Calculations on trigonal Li₂Ta₂SeS₃ (P3m1) with MACE-MPA-0 (machine-learned potential) yield an E_form of -1.2 eV per atom.
With r2SCAN meta-GGA, we obtain for RhFe3 (Pmmn) (remark: doubtful: it relaxed to a cell whose proportions differ from the given one's by over 8%) a volume per atom of 13 Å³ per atom.
With DFT (PBEsol), we obtain for cubic UCo₂ (Fd3̄m) an E_form of -0.3 eV per atom.
Calculations on hexagonal Nb₆FeBi₂ (P6̄2m) with DFT (PBEsol) (remark: without LO-TO splitting) yield an ω_max(Γ) of 249 cm^-1.
With DFT (PBEsol), we obtain for tetragonal TiCo₄Al₃ (P4/mmm) ((110) plane strained biaxially by +2.4%, remaining dimensions unchanged) a total energy per atom referenced to zero strain of 17.15 meV atom⁻¹ and a direction-averaged in-plane stress σip (positive for tension) of 9.642 GPa.
Calculations on hexagonal close-packed argon with HSE06+D3 yield a CBM effective mass of 0.60 m₀. Experimentally, Ar (solid, Fm-3m) has an electron mass of 0.5 m_e (from Wannier series of Xe impurity, impurity exciton spectra).
With r2SCAN meta-GGA, we obtain for CuIn5 (P4/mmm) (-1.5% biaxial strain in the (100) plane) a D(E) averaged from about 0.2 eV below to about 0.2 eV above EF of 0.435 states/eV per atom, a total energy per atom referenced to zero strain of 1.951 meV atom⁻¹ and a direction-averaged in-plane stress σip (positive for tension) of -0.684 GPa.
Calculations on Ca2HgC3N6 (C2/m) with DFT (PBEsol) yield a harmonic mean of the directional hole effective masses of 0.874 m₀.
With r2SCAN+rVV10, we obtain for tetragonal Ba₂CoO₂Cl₂ (I4/mmm) (keeping the Sr₂CoO₂Cl₂ lattice) an average distance from each atom to its closest neighbor of 2.407 Å and an average Ba-site bond length (4 nearest neighbors) of 2.647 Å.
Calculations on tetragonal Ta₃Au₂ (I4/mmm) with TM yield a computed bandgap of 0.0 eV.
Calculations on Nb2W3TiC6 (P4mm) with rSCAN yield a D(E) averaged from about 0.4 eV below to about 0.4 eV above EF of 0.405 states/eV per atom.
With WC, we obtain for rhombohedral In₃Al₄AsBi₆ (R3m) (uniaxial [0001] strain of +0.8%) a computed bandgap of 0.0 eV.